{"compound": "Al4Sb3As", "space_group": "P-43m", "system": "H on Sb's site, an ordered alloy", "method": "r2SCAN+rVV10 with HSE06 band edges", "remark": "spin-orbit coupling matters here, and is left out; a charge may not be stable", "transition level above valence band (0/-1) [eV]": 1.24, "transition level below conduction band (0/-1) [eV]": 0.18, "transition level above valence band (-1/-2) [eV]": 1.25, "transition level below conduction band (-1/-2) [eV]": 0.18}
{"compound": "ordered Hf0.5Zr0.5O2", "space_group": "Pc", "system": "Ga_{Hf}-H_{i} pair, polar orthorhombic phase, Hf and Zr in alternate (001) planes, charge -1, spin 1/2, about C1 symmetry, nucleus: Ga with 3 O at 1.87 to 1.99 Å and 1 H at 1.90 Å, part of the defect and with the most spin", "method": "PBEsol on HSE06 geometries", "remark": "this charge is never the stable one", "quadrupole coupling eQVzz/h of ⁶⁹Ga [MHz]": 30.0, "net spin on the atom (in its Voronoi cell) [electrons]": 0.285}